Calculations on S on O's site in bixbyite In2O3 (space group Ia-3) (charge +1, spin 1/2, about C1 symmetry, nucleus: S with 4 In at 2.36 to 2.81 Å and 1 O at 2.38 Å, part of the defect and with the most spin) with r2SCAN on HSE06 geometries (remark: this charge is never the stable one) yield a quadrupole coupling eQVzz/h of ³³S of -23.7 MHz and a net spin on the atom (in its Voronoi cell) of 0.413 electrons.
Calculations on the reaction Rh(hfac)(CO)2* → Rh(hfac)(CO)* + CO* on Rh(111) (hfac: hexafluoroacetylacetonate) with rev-vdW-DF2 (remark: this method puts whole depositions too far uphill) yield a reaction energy (each species adsorbed separately) of 0.09 eV.
Calculations on F in an interstitial position complexed with a substitutional B dopant in germanium (at the measured lattice, charge 0, atom: Ge with 1 F at 1.97 Å and 3 Ge at 2.42 to 2.43 Å, 2.0 Å from the defect) with HSE06 ΔSCF on r2SCAN geometries (remark: such values missed their lab check; one k-point can split like atoms by about 0.3 eV) yield a core-level Ge 2p binding-energy shift (relative to the perfect crystal) of 0.92 eV.
With r2SCAN + Boltzmann transport with a constant mean free path, we obtain for Re2SbO6 (space group C2/c) (r2SCAN structure, axes b < c < a) (remark: this method missed its lab check; so anisotropic that a polycrystal's value can lie far from the mean; numerically unsure, as it hardly conducts in one direction) an apparent carrier density from the size of the mean Hall coefficient at 295 K of 0.887 ×10²² cm⁻³.